PBEsol gives InAlZnO4 in R3m, no. 160 a theoretical smallest valence-to-conduction band gap at the same k-point of 1.784 eV.
r2SCAN gives TiMo3 in Fm-3m (+3% biaxial strain in the (111) plane) an atomic volume of 16 A^3/atom.